Simulation summary

orthorhombic Ho2LuRu2Si3 (Cmcm, #63) by r2SCAN meta-GGA -> G 73 GPa, modulus of elasticity in tension 182 GPa
triclinic Li2Mo3Se4 (P1, #1) by r2SCAN meta-GGA -> G 26 GPa, modulus of elasticity in tension 68 GPa
CaAgAsS3 (P213) by r2SCAN meta-GGA -> G 10 GPa, modulus of elasticity in tension 28 GPa
rhombohedral Na2W3S4 (R-3, #148) by r2SCAN meta-GGA -> G 35 GPa, modulus of elasticity in tension 88 GPa